{"formula": "W3VS7Te", "sg": "P3m1", "case": "neutral S vacancy (site 4 of 7), 36-atom cell", "xc": "vdW-DF-C09", "density of states within about 0.4 eV of the Fermi level [states/eV per atom]": 0.241, "spin polarisation near the Fermi level [%]": -12.32, "net spin moment of the cell [μB]": 1.746, "largest spin moment on one atom [μB]": 0.506}
{"formula": "Ti2V2GeSi", "sg": "P4mm", "case": "Ta substituting for V, 1 in 8", "xc": "r2SCAN+SOC", "density of states within about 0.4 eV of the Fermi level [states/eV per atom]": 0.552}
{"formula": "NiFeMn2", "sg": "I-4m2", "case": "W atom occupying a Mn lattice site (site 1 of 2), 1 in 16", "xc": "PBEsol", "remark": "doubtful: it relaxed to a cell whose proportions differ from the given one's by over 8%", "substitution energy [eV]": 0.54}
{"formula": "ordered Hf0.5Zr0.5Ga", "sg": "I41md", "xc": "HSE06", "density of states within about 0.2 eV of the Fermi level [states/eV per atom]": 0.358}
{"formula": "Y2CI2", "case": "Sc atom occupying an Y lattice site in a sheet, 1 in 14", "xc": "PET-OMat-S+D3(BJ) (machine-learned potential)", "substitution energy [eV]": 0.35}
{"formula": "VHfS2Se2", "case": "2D slab", "xc": "r²SCAN", "calculated band gap [eV]": 0.00}
{"formula": "Pd3TlH", "sg": "Pm-3m", "xc": "r²SCAN", "density of states within about 0.4 eV of the Fermi level [states/eV per atom]": 0.120}
{"formula": "tau4-Al3FeSi2", "sg": "Pbcn", "case": "Ge atom occupying a Si lattice site, 1 in 8", "xc": "r²SCAN", "substitution energy [eV]": 0.24}
{"formula": "ordered Ga0.5Al0.5P", "sg": "P21/m", "case": "neutral P antisite on the Ga site, 32-atom cell, from the pure elements", "xc": "BEEF-vdW", "remark": "doubtful: it includes the strain energy of another functional's geometry", "formation energy [eV]": 1.92}
{"formula": "HfNi6Ge4", "sg": "P-6m2", "case": "neutral Ni vacancy (11-fold site), 33-atom cell, from the pure elements", "xc": "HSE06", "remark": "doubtful: it includes the strain energy of another functional's geometry", "formation energy [eV]": 1.32}
{"formula": "ordered In0.6Al0.4P0.6Sb0.4(010)", "sg": "Cm", "case": "4.2 Å film", "xc": "HSE06", "ionization energy [eV]": 5.74}
{"formula": "GaMg", "sg": "Cmcm", "case": "In atom occupying a Mg lattice site, 1 in 12", "xc": "mBEEF", "density of states within about 0.4 eV of the Fermi level [states/eV per atom]": 0.278}